Ba2OTe (P4/nmm, no. 129)
functional: MACE-MPA-0+D3(BJ) (machine-learned potential)
formation energy: -2.28 eV/atom

MgZnC (F-43m), 1 + 1 superlattice
functional: RPA@r2SCAN
remark: doubtful: it includes the strain energy of another functional's geometry
formation energy: 0.23 eV/atom

CsAuSe2 (P4/mbm, no. 127)
functional: r2SCAN+D4
remark: doubtful: it includes the strain energy of another functional's geometry
formation energy: -0.70 eV/atom

D019 Ti3Sn (P6_3/mmc, no. 194)
functional: rSCAN
remark: doubtful: it includes the strain energy of another functional's geometry
formation energy: -0.33 eV/atom

Po3Bi2, 2D form
functional: r2SCAN+rVV10
remark: doubtful: it includes the strain energy of another functional's geometry
formation energy: -0.07 eV/atom

Al3Ga3N3P2As (Pm, no. 6), 1 + 1 superlattice
functional: WC
remark: doubtful: it includes the strain energy of another functional's geometry
formation energy: -0.59 eV/atom

NbPd2Al (P63/mmc)
functional: LDA
remark: doubtful: it includes the strain energy of another functional's geometry
formation energy: -0.50 eV/atom

Ba2H2O2BrCl (P3m1, no. 156), 2 + 2 superlattice
functional: PBEsol
formation energy: -2.15 eV/atom

TaNbTe4 (P3m1, no. 156), 4 + 4 superlattice
functional: HSE06+D3(BJ)
remark: doubtful: it includes the strain energy of another functional's geometry
formation energy: -0.46 eV/atom

Pd3Cd (P6_3/mmc, no. 194)
functional: MACE-MPA-0 (machine-learned potential)
formation energy: -0.26 eV/atom

Hf6PtPd (Pm-3)
functional: PET-OMat-S (machine-learned potential)
formation energy: -0.39 eV/atom

Y4O (C2/c, no. 15)
functional: SevenNet-0 (machine-learned potential)
formation energy: -1.21 eV/atom

Ga2BiAs (P-4m2, no. 115)
functional: r²SCAN
formation energy: -0.17 eV/atom

HfTiGe (P4/mbm, no. 127), 1 + 1 superlattice
functional: LDA
formation energy: -0.64 eV/atom

L12 Ni3Mn (Pm-3m, no. 221)
functional: RPA@PBEsol
remark: doubtful: it includes the strain energy of another functional's geometry
formation energy: -0.10 eV/atom

Nb2SiB (P6_3/mmc, no. 194)
functional: LDA
remark: doubtful: it includes the strain energy of another functional's geometry
formation energy: -0.57 eV/atom